| crystal | symmetry | method | heat of formation [eV per atom] |
|---|---|---|---|
| monoclinic CuZn₂In | P2₁/m | r2SCAN | 0.02 |
| RuRhPt6 | P4/mmm | r2SCAN | 0.00 |
| Cr2VI6 | C2/m | r2SCAN+U+rVV10 | -0.62 |
| orthorhombic Rb₃CdPb₄ | Pmmn | r2SCAN | -0.28 |
| orthorhombic TiW₅ | Cmmm | r2SCAN | -0.08 |
| TiOF | P41212 | r2SCAN+U | -3.38 |
| RhCu2Au | P4/mmm | r2SCAN | 0.04 |
| monoclinic Cu₈Au₂Ge | C2/m | r2SCAN | 0.04 |